Task: estimate the LAK on r2SCAN geometries result for a Zn atom (bonded to 4 O; 3.53 Å from the defect) at interstitial H (charge -1; as H on metal; nearest metals In at 1.9 Å, In at 2.3 Å, Ga at 3.2 Å, In at 3.2 Å and In at 3.3 Å) in InGaZnO4 (amorphous, low density, 5.53 g/cm³) (remark: such values missed their lab check; a learned potential made the glass; usually not the lowest form at this charge).
Answer: ⁶⁷Zn NQCC (C_Q) 28.2 MHz